First-principles data

Formula & Symmetry & Case & Functional & Result \\
\hline
HfZrTaSi6 & P2, No. 3 & Pb-for-Ta substitution (PbTa), 1 in every 4 substituted & DFT-r2SCAN & D(E) averaged from about 0.4 eV below to about 0.4 eV above EF 0.296 states/eV per atom \\
La2ZnPtO6 & P21/c & S substituting for O (site 3 of 3), 1 in 24 & DFT-HSE06 & calculated max. energy gap near EF 3.055 eV; calculated energy of the lowest unoccupied state relative to the highest occupied state 3.055 eV \\